Computed values

Si(001) surface with a 2×1 surface unit cell and H termination, reaction SiH3(g) + H* → SiH4(g) (abstraction by a radical) at a surface Ge atom next to Si, in-plane supercell area 2.36 nm² | RPBE//r2SCAN+rVV10 (remark: not checked against measurements) | E_rxn (separated products vs. separated reactants) -0.86 eV | reaction energy ΔE, separated reactants → adsorbed products (before desorption) -0.69 eV | desorption energy of the gas-phase product -0.17 eV
short-circuited Rh(111)/HfO2(001)/Rh(111) capacitor with a polar Pca2_1 film, tFE = 8 cation layers, Rh (fcc) strained to the FE, abrupt interfaces, single domain, P referenced to Fm-3m fluorite | PBEsol on r2SCAN+rVV10 geometries (remark: the same calculation in r2SCAN+rVV10 missed its lab check; the electrode is strained by up to 5.8%; includes any change in the interface's bonding) | change in the interfacial barrier EC − EF on ferroelectric switching (P away from minus toward the electrode) -0.37 eV
A15 Nb3Al in Pm-3n | DFT-r2SCAN (remark: the lattice has imaginary phonons at 295 K in one or more functionals) | lattice constant a 5.1843 Å; vs measured: a = 5.186 Å (A15, ceramic, sintered)
2H-molybdenum diselenide in P6_3/mmc, hexagonal, B at an interstitial site | DD-RSH-CAM (remark: a lower state may be missing; this method missed its lab check) | ε(1+/0) − Ev 0.43 eV | Ec − ε(1+/0) 0.95 eV | ε(0/1-) − Ev 0.71 eV | Ec − ε(0/1-) 0.68 eV
H interstitial in amorphous In-Ga-Zn-O (In:Ga:Zn = 1:2:1), 171-atom supercell, sample 3 | HSE06 (relaxed in HSE06) (remark: a learned potential made the glass; the activation energy is too high, to judge by measurements) | percolation threshold energy for long-range hopping above the most stable site, charge state +1 1.38 eV
amorphous indium-zinc oxide (5:1 In:Zn), O atom (bonded to 3 In and 1 Zn at 1.99 to 2.27 Å), quenched, defect-free, sample ID 2 | DFT-r2SCAN (remark: such values missed their lab check; a learned potential made the glass) | NQCC C_Q for ¹⁷O 2.21 MHz | EFG asymmetry parameter η 0.14
isolated titanium adatom on an unsupported 2H-WS2 monolayer | r2SCAN+rVV10 (remark: such values missed their lab check) | ε(2+/1+) − Ev -0.04 eV | Ec − ε(2+/1+) 2.02 eV | ε(+2/+1) − E_vac -6.00 eV
zinc-blende boron phosphide, Cl substituting for P, q = +2 | r2SCAN + T-matrix (remark: not checked against measurements) | phonon frequency at the scattering resonance 4.0 THz
the gas-phase protolysis In(CH3)3 + N2H4 → In(NH2NH)(CH3)2 + CH4 | ωB97M-V//ωB97X-D3(BJ) (remark: this method missed its lab check on activation energies) | activation enthalpy at 298 K relative to the separated reactants on the singlet surface 68.7 kJ/mol
cation-deficient wurtzite AlN with 2.08% of cation sites vacant to compensate O on 6.25% of anion sites, (0001)-oriented film, -1% biaxial strain, Al47N45O3 supercell | DFT (LDA) (remark: not checked against measurements) | static relative permittivity εr normal to c at constant strain 7.72 | κ33 (static, fixed strain) 9.37
Al0.75Sc0.25N (wurtzite), Y content 16.7% of cation sites, (0001) film, -2% epitaxial strain, one Al28Sc12Y8N48 SQS supercell | DFT (LDA) (remark: the same calculation in r2SCAN+rVV10 missed its lab check) | in-plane optical dielectric constant (perpendicular to c) 5.68 | ion-clamped dielectric constant parallel to c 5.87
the gas-phase reaction SiH3(NsBu2) + NH3 → SiH3(NH2) + HNsBu2 | CCSD(T)//PBE0-D3(BJ) (remark: not checked against measurements) | enthalpy of reaction at 298 K -3.8 kJ/mol
isolated neutral Sc–Cr atom pair, collision treated classically, repulsive wall only, lowest state found, as a function of relative translational energy | scalar-relativistic CCSD(T) (remark: not checked against measurements; less sure, as one determinant describes the pair poorly) | momentum-transfer cross section at 100 eV 3.00 Å² | momentum-transfer cross section at 300 eV 1.81 Å² | momentum-transfer cross section at 1000 eV 0.975 Å² | momentum-transfer cross section at 3000 eV 0.467 Å²
SiO2 in the amorphous state, one CO molecule, energetically preferred site in one glass model, centered 3.26 Å from the nearest atom of the unperturbed network, closest approach C–O at 3.16 Å | r2SCAN on r2SCAN+rVV10 geometries (remark: not checked against measurements; a learned potential made the glass) | ΔE_sol (free gas → dissolved state, negative if exothermic) -0.10 eV
O-vacancy defect with 2 added H near the interface of amorphous SiO2 on amorphous InGaZnO4, model 2, 0.5 Å from interface 1 on the amorphous InGaZnO4 side | DFT-HSE06 (remark: one site in one model; includes a wider rearrangement of the stack; a lower structure may be missing; the passivant doesn't stay bonded at the defect; a nearby site is lower; a lower state of another sort isn't counted; an unsure charge correction; not checked against measurements) | total energy gain from adding 2 free H atoms, with the Fermi level at the top of the valence band of amorphous InGaZnO4 10.11 eV | passivation energy gain relative to 2 free H atoms (positive = bound), for a midgap Fermi level in a-InGaZnO4 7.49 eV
low-density amorphous InGaZnO4 (5.53 g/cm³), O atom (neighbours Ga at 1.84 Å (which has 4 O), Zn at 2.04 Å (5 O), In at 2.15 Å (5 O), In at 2.50 Å (5 O); 2.38 Å from the defect) at an O vacancy holding one H (charge +1; as H on metal; the missing O was bonded to 3 Ga and 1 Zn; nearest metals Ga at 2.1 Å, Zn at 2.2 Å, Ga at 2.4 Å, Ga at 2.5 Å and Ga at 3.1 Å) | r2SCAN ΔSCF (remark: not checked against measurements; a learned potential made the glass; the structure isn't a minimum in HSE06; without the cell's charged background, about 0.2 eV higher per unit of positive charge) | oxygen 1s core-level binding energy minus its mean value in the film without defects 0.36 eV